- HF adsorbed on the clean NiSi(010) surface, indexed in the Pnma setting with b shortest, coverage 0.89 × 10¹⁴ cm⁻², molecular state: rev-vdW-DF2 (remark: not checked against measurements; the thin slab distorts; the surface is metastable, as it has a lower form; at best metastable, as a reacted form is lower in r2SCAN+rVV10) adsorption energy (negative if bound) -0.21 eV
- adsorbed CH3CH2CH2CH3 on Ni(111): RPBE//rev-vdW-DF2 (remark: the same calculation in rev-vdW-DF2 missed its lab check) adsorption energy (negative if bound) 0.32 eV, formation energy (against CH4(g) and H2(g)) 2.70 eV
- EtSH adsorbed on a free monolayer of MoS2, coverage 0.72 × 10¹⁴ cm⁻², molecular state: RPA+rSE@PBEsol//r2SCAN+rVV10 (remark: not checked against measurements) adsorption energy (negative if bound) -0.35 eV
- MoOCl4 on clean α-Al2O3(0001), coverage 0.73 × 10¹⁴ cm⁻², molecular state: RPA@PBEsol//r2SCAN+rVV10 (remark: not checked against measurements; partly dissociated, with a bond stretched by over 18%; a bond of the surface opens) adsorption energy (negative if bound) -2.34 eV
- SiPh(OMe)3 adsorbed on β-Si3N4(0001) with 6.0 F and 6.0 NH per nm², coverage 0.67 × 10¹⁴ cm⁻², molecular state: RPBE-D3//r2SCAN+rVV10 (remark: not checked against measurements) adsorption energy (negative if bound) -0.69 eV
- benzaldehyde adsorbed on Ru(0001), with a full layer of H in fcc hollows, coverage 0.99 × 10¹⁴ cm⁻², molecular state: r2SCAN+rVV10 (remark: not checked against measurements) adsorption energy (negative if bound) -0.71 eV
- SO2(ads) on a-HfO2, OH site density 6.7 /nm², coverage 0.84 × 10¹⁴ cm⁻², molecular state: r2SCAN+rVV10 (remark: not checked against measurements; distant slab atoms move, so it may depend on the cell's size; one small patch, and a learned potential made the glass) adsorption energy (negative if bound) -1.19 eV
- RuO2 adsorbed on Ru/Si-terminated CsCl-type RuSi(110): RPBE//rev-vdW-DF2 (remark: the same calculation in rev-vdW-DF2 missed its lab check; the surface itself rearranges) adsorption energy (negative if bound) -3.61 eV, formation energy (against Ru(s), H2O(g) and H2(g)) 1.66 eV
- Pt(MeCp)Me3 adsorbed on hydroxylated bixbyite Y2O3(111), with 3.1 bridging OH per nm², coverage 0.52 × 10¹⁴ cm⁻², molecular state: r2SCAN+rVV10 (remark: not checked against measurements) adsorption energy (negative if bound) -0.97 eV
- H2 on Al-terminated Al3Ta(110): rev-vdW-DF2 (remark: this method missed its lab check) adsorption energy (negative if bound) -0.06 eV
- NO on OH/H-terminated Si(100)-(2×1), one of each per dimer, with the OH groups all on one side of the dimer row, coverage 0.85 × 10¹⁴ cm⁻², molecular state: rev-vdW-DF2//r2SCAN+rVV10 (remark: not checked against measurements; at best metastable, as a reacted form is lower in r2SCAN+rVV10) adsorption energy (negative if bound) -0.23 eV
- CF on the bare NiAl(110) surface, coverage 1.08 × 10¹⁴ cm⁻², molecular state: rev-vdW-DF2 (remark: the same calculation in r2SCAN+rVV10 missed its lab check; at best metastable, as a reacted form is lower in r2SCAN+rVV10) adsorption energy (negative if bound) -4.14 eV